HSE06@PBE run on CuPt-ordered In0.5Ga0.5P (No. 160), uniaxial [0001] strain of +0.5% finished: theoretical E_g (direct) = 1.437 eV [experimental value: unstrained In0.5Ga0.5P (CuPt-ordered, R3m): band gap = 1.85 eV (298 K, ordered alloy, smallest gap observed)]
PBEsol run on CO2 (P213) finished: theoretical E_g (direct) = 4.177 eV